Computed values

When C₆H₆Li₂O₆ [C2/m] is calculated with r2SCAN+rVV10 shifted to the HSE06 gap, the long-wavelength limit of the optical refractive index n_∞ is 1.91, the optical permittivity ε_opt is 3.66, the n at 589 nm is 2.14, the long-wavelength birefringence is 0.355, the Δn at 589 nm is 0.213 and the energy at which direct absorption first reaches 1 per micrometre is 2.43 eV.
We ran r2SCAN shifted to the HSE06 gap on K2LiCu3F12 [C2] and found that its long-wavelength limit of the optical refractive index n_∞ is 1.69, its optical permittivity ε_opt is 2.86, its n at 589 nm is 1.79, its long-wavelength birefringence is 0.059, its Δn at 589 nm is 0.114 and its Abbe value is 7.0.
When Ni2ScAsO6 [R3] is calculated with r2SCAN+U shifted to the HSE06 gap, the long-wavelength limit of the optical refractive index n_∞ is 2.03, the optical permittivity ε_opt is 4.10, the n at 589 nm is 2.07, the long-wavelength birefringence is 0.015, the Δn at 589 nm is 0.016 and the Abbe value is 36.
We ran r2SCAN+U+rVV10 shifted to the HSE06 gap on (NH4)2Mn(SO4)F3 [P21/c] and found that its long-wavelength limit of the optical refractive index n_∞ is 1.54, its optical permittivity ε_opt is 2.37, its n at 589 nm is 1.56, its long-wavelength birefringence is 0.056, its Δn at 589 nm is 0.059 and its Abbe value is 52.